DFT (r2SCAN) predicts that Mn2PCl (P3m1, No. 156) (FM ordering) has a density of states within about 0.2 eV of the Fermi level of 0.385 states/eV per atom, a mean Fermi velocity of 3.070 10⁵ m/s, a spin polarisation near the Fermi level of -52.77 % and a largest spin moment on one atom of 3.796 μB.
DFT (r2SCAN) predicts that PtNi3GeSi (P3m1, No. 156) has a density of states within about 0.2 eV of the Fermi level of 0.533 states/eV per atom.
DFT (PBEsol) gives HfTa2N3 (P-3m1, No. 164) a density of states within about 0.2 eV of the Fermi level of 0.355 states/eV per atom.
DFT (PBEsol) gives CSi2 (Imm2, No. 44) a density of states within about 0.2 eV of the Fermi level of 0.133 states/eV per atom.
DFT (PBE) predicts that PtPdNi2Si4 (Pm, No. 6) has a density of states within about 0.2 eV of the Fermi level of 0.275 states/eV per atom.
RPBE predicts that NiFe7N2 (P4/mmm, No. 123) has a density of states within about 0.2 eV of the Fermi level of 0.795 states/eV per atom, a spin polarisation near the Fermi level of -65.46 % and a largest spin moment on one atom of 2.916 μB.
DFT (PBE) predicts that Ta2Si3C5 (P3m1) (+0.75% uniaxial strain along [0001]) has a density of states within about 0.2 eV of the Fermi level of 0.226 states/eV per atom, an energy relative to the unstrained cell of 0.779 meV/atom and a uniaxial stress, positive in tension of 2.723 GPa.
DFT (r2SCAN) gives YMnAl (P4/nmm, No. 129) a density of states within about 0.2 eV of the Fermi level of 0.529 states/eV per atom, a spin polarisation near the Fermi level of 10.73 % and a largest spin moment on one atom of 3.311 μB.